Computed values

crystal, symmetry, system, measured, method, remark, result
"SnO doped to 10^17 atoms/cm³ with sodium and to 10^16 atoms/cm³ with antimony (grown at 450 °C, anion share 0)", -, -, -, VASP (PBEsol with hybrid band edges), -, acceptor binding energy 0.0606 eV
2% tensile-strained Cl–Si₂–Br slab with a sheet electron concentration of 25×10¹² cm⁻², -, -, -, "Quantum ESPRESSO (PBE, charged gate)", -, energy-gap Stark shift -19 meV; gate bias 1.59 V; CET 1.48 nm
barium bromate, "C2/c, No. 15", -, -, DFT (r2SCAN), -, calculated density 3.99 g/cm³; energy above the convex hull of competing phases 119 meV atom⁻¹; cohesive energy 3.16 eV/atom
"4H-SiC, doped with 10^20.65 cm⁻³ Ga, grown at 2200 °C with anion share 1", -, -, -, HSE06 defect energies in mass action, "in holes, at the solubility limit", log10 of the doping limit per cubic centimeter 17.57
"B-doped diamond (C) with a dopant concentration of 10^18.82 cm⁻³, annealed at 700 °C after growth at 1100 °C and a hydrogen pressure of 10^−1 bar", -, -, -, our DFT code (r²SCAN), "hydrogen from H2 or its compound with the anion, whichever gives it the lower chemical potential; in holes, at the solubility limit", log10 of the doping limit per cubic centimeter 18.24
low cristobalite (silica), -, -, "density 2.26 g/cm³ (cristobalite, X-ray density, phase in fly ash sintered at 1200 C, X-ray diffraction), cohesive energy 6.377 eV per atom (α-cristobalite, 0 K)", r²SCAN+rVV10, -, calculated density 2.47 g/cm³; energy above the convex hull of competing phases 16 meV atom⁻¹; cohesive energy 6.54 eV/atom
Li3AgCl4, Cm, -, -, a fit to the RPA's screening (on r²SCAN's bands), -, inverse range of the dielectric screening 1.21 Å⁻¹
InAlS3, Cc, -, -, DFT (r2SCAN), -, theoretical direct band gap 2.17 eV
LiCuTe(001), "P4/nmm, No. 129", -, -, r²SCAN+D4, -, surface energy σ 0.29 J m-2
Cs3ScICl5, C2/c, -, -, r²SCAN+rVV10, -, self-trapping energy of the hole polaron 0.79 eV; energy of the self-trapped hole level above the valence band maximum 2.15 eV
Si grown at 1125 °C and doped with Ga to 10^19.8 cm⁻³, -, -, -, "HSE (25% exact exchange in Si, 33% in Ge) defect energies with mass action", -, log10 hole carrier concentration (cm-3) 19.80; log₁₀(compensating charge density/cm⁻³) 13.65; supersaturation (μ − μ_sat) -0.0782 eV
AcThB2C2, C2/m, (100) surface, -, DFT (r2SCAN), -, vacuum work function 2.82 eV